Computed values

* orthorhombic Ga3Al3PAs5 in Pmm2, #25, neutral antisite Ga on the As sublattice (next to 4 Al), 24-atom simulation cell: WC (remark: doubtful: the moment doesn't fit the electron count, so bands are partly filled on this k-mesh) computed widest band gap in the vicinity of the Fermi level 0.299 eV, computed gap between the highest occupied and lowest unoccupied levels 0.000 eV